Calculated properties

When a Sb-on-B substitution in c-BP (net charge +1, 1 unpaired e⁻, 1E20 defects/cc, free-carrier scattering omitted) is calculated with r²SCAN + T-matrix and Boltzmann transport (remark: this method missed its lab check on dopants that give free carriers; leaves out scattering by the defect's spin or reorientation), the average phonon-defect scattering rate at 1.5 THz due to the mass difference only is 0.54 ns⁻¹, the average phonon-defect scattering rate at 2 THz due to the mass difference only is 2.1 ns⁻¹, the average phonon-defect scattering rate at 3 THz due to the mass difference only is 22 ns⁻¹, the average phonon-defect scattering rate at 4 THz due to the mass difference only is 310 ns⁻¹, the average phonon-defect scattering rate at 6 THz due to the mass difference only is 120 ns⁻¹ and the average phonon-defect scattering rate at 8 THz due to the mass difference only is 75 ns⁻¹.

We ran LAK on r²SCAN geometries on an O vacancy (charge +1; the missing O was bonded to 3 In and 1 Zn; nearest metals Zn at 2.0 Å, In at 2.1 Å, In at 2.5 Å, In at 3.0 Å and Zn at 3.6 Å) in In-Ga-Zn oxide (amorphous, 4:2:3 metal atomic ratio) (remark: not checked against measurements; a learned potential made the glass; it may ionize in a larger cell; this form is never the stable one in HSE06) and found that its second-moment width √M2 of the full In, Ga and H ESR hyperfine envelope is 252.6 mT, its second-moment width √M2 of the full In, Ga and H ESR hyperfine envelope omitting the nucleus with the largest share of M2 is 35.2 mT and its spin participation ratio (as a fraction of a cell of about 170 atoms) is 0.078.

We ran r²SCAN ΔSCF on r²SCAN+rVV10 geometries on a surface Si atom (bonded to H and 3 O; 1.2 Å below the adsorbate-free surface's top heavy atom) beside reacted AlHMe2 (split into C2H6Al (on O) and H (on Si)) on amorphous SiO2 with 4.1 OH per nm² (coverage 0.69 per nm²) (remark: its lab check passed, but had no case like this; one small patch, and a learned potential made the glass; the surface is metastable, as it has a lower form; other products may be lower) and found that its Si 2p3/2 core ionization energy (relative to the vacuum level of the surface with no adsorbate, calibrated using one experimental peak) is 108.47 eV, its ΔEB(Si 2p3/2) relative to the substrate line is -0.39 eV, its initial-state part of BE(Si 2p3/2) − BE(substrate Si 2p3/2) is -0.52 eV and its final-state component of the Si 2p3/2 CLS (referenced to the substrate line) is 0.13 eV.

When interstitial H next to interstitial O in hexagonal La2O3 in P-3m1 (charge 0, spin 1/2, about Cs symmetry, nucleus: La with 8 O at 2.34 to 3.02 Å, 2.39 Å from the atom with the most spin) is calculated with hybrid DFT (HSE06) (remark: this charge is never the stable one; the isotropic part lacks core polarization), the ¹³⁹La A-tensor principal component (smallest in magnitude) is -19.3 MHz, the intermediate-magnitude principal value of the ¹³⁹La hyperfine tensor is -19.5 MHz and the largest-magnitude principal value of the ¹³⁹La hyperfine tensor is -20.8 MHz.

When C substitution for Si at the (114)[1-10] symmetric tilt GB in C11b-type WSi2 (1 solute atom per 0.82 nm²) is calculated with DFT (r2SCAN) (remark: not checked against measurements), the solute segregation energy to the energetically preferred site from a substitutional site in bulk WSi2 (negative if bound) is -2.53 eV.

We ran r²SCAN ΔSCF on r²SCAN+rVV10 geometries on an O atom (in CO; bonded to C) of reacted W(CO)6 (split into C5O5W (on Si) and CO (on Si)) on adsorbate-free Si(100) with buckled Si-Si dimers in a p(2×2) arrangement (adsorption density 0.85 nm⁻²) (remark: its lab check passed, but had no case like this; other products may be lower; less sure, as electrons probably drifted into a level that the hole pulls down) and found that its O 1s core ionization energy (relative to the vacuum level of the surface with no adsorbate, calibrated using one experimental peak) is 538.50 eV.

We ran DFT (r2SCAN) on Mn substituting for Al at the metastable form of the Σ5 (310)[001] symmetric tilt grain boundary in θ-CuAl2 (substituting on the most compressed Al site, one solute atom per 0.91 nm²) (remark: not checked against measurements) and found that its energy change on moving the solute from a substitutional site in bulk CuAl2 to the segregation site is -0.21 eV.

We ran optB88-vdW//r²SCAN+rVV10 on the reaction HexSH → C6H13S* + H* (HexSH = hexanethiol) on bare Ru(0001) (1.01 nm² cell) (remark: not checked against measurements) and found that its energy change of reaction from isolated reactants to adsorbed products is -3.22 eV.